compound & space group & method & result \\
\hline
orthorhombic Y3ZrN4 & Cmmm & DFT-r2SCAN & density 6.21 g/cm³; energy above competing phases 6 meV/atom; cohesive energy 6.62 eV/atom; states at Fermi level 0.15 per eV per atom \\
monoclinic Sc4ZrO & C2/m & DFT-r2SCAN & shear modulus 37 GPa; Young's modulus 97 GPa \\
Fm-3m Al(111) on Fm-3m SrF2(111) & - & r²SCAN+rVV10 & shortest distance across 1.97 Å; interface dipole 1.78 eV \\
In0.5Al0.5As0.3125P0.6875/GaAs on GaAs(001) & - & HSE06 with spin–orbit coupling & electron barrier from the first layer into the second -0.212 eV; hole barrier from the first layer into the second -0.530 eV; theoretical first layer's gap 2.05 eV; theoretical second layer's gap 1.30 eV \\
I41/amd Sn(100) on Fm-3m ScAs(100) & - & r²SCAN+rVV10 & work of separation 0.822 J/m²; shortest distance across 2.86 Å; contact potential -0.229 eV \\
Ibam SiSe2(100) on C2/c Ta2O5(100) & - & r²SCAN+rVV10 with HSE06 band edges & valence offset (film less substrate) 2.12 eV; conduction offset (film less substrate) 0.0877 eV \\
Cu (001)/rutile-type ZnF2 (110) interface & - & r²SCAN+rVV10 & spacing 1.69 Å \\
Pa-3 PtP2(110) on Pnma LaFeO3(100) & - & r²SCAN+rVV10 with HSE06 band edges & valence offset (film less substrate) 1.65 eV; conduction offset (film less substrate) -0.251 eV \\